crystal; symmetry; case; method; surface energy per unit area [J/m^2]
YTe₃; Cmcm, no. 63; (010) surface; r2SCAN+D4; 0.15
NbFeSe₃; P2₁/m, no. 11; (100) surface; r2SCAN+rVV10; 0.18
Ti2VC2; C2/m; (20-1) surface; r²SCAN; 2.13
CdAg₂SiTeS₃; Cm, no. 8; (110) surface; r²SCAN; 0.38
AcNaS₂; I4₁/amd, no. 141; (100) surface; r²SCAN; 0.45
ordered Ba₀.₇₅Sr₀.₂₅Ag; Pm, no. 6; (101̄) surface; r²SCAN; 0.48
RuAlO₄; P2₁/c, no. 14; (111̄) surface; r²SCAN; 1.10
Ti2TlC; P63/mmc; (10-12) surface; r²SCAN; 1.92